DFT results

| Formula | System | Functional | Remark | Lower limit of log10 of the uptake-rate ratio Cu(111)/SiO2 at 150 °C | Lower limit of log10 of the uptake-rate ratio Cu(111)/SiO2 at 250 °C | log10(uptake rate on Cu(111) / uptake rate on SiO2) at 150 °C, upper limit | log10(uptake rate on Cu(111) / uptake rate on SiO2) at 250 °C, upper limit |
|---|---|---|---|---|---|---|---|
| clean Cu(111) compared with amorphous SiO2 with an OH density of 4.1 nm⁻² | initial uptake of dichlorobis(cyclopentadienyl)hafnium after the inhibitor (dimethylamino)trimethylsilane (100 Pa; a layer with a one-molecule gap in each cell wherever it stays), at 10 Pa precursor | transition-state theory on optB88-vdW//r²SCAN+rVV10 (no better than guessing on published processes) | r2SCAN+rVV10 missed its lab check on sticking probabilities; first steps on ideal surfaces, not a film's selectivity; one patch of a glass that a learned potential made; the limits are for a further step that takes 1 s or no time; the reference surface relaxed to a lower form; the slab has a lower form; this approach missed its lab check on selectivity; uptake on Cu(111) may be too high; uptake on SiO2 may be too high | 2.0 | -0.7 | 9.2 | 7.4 |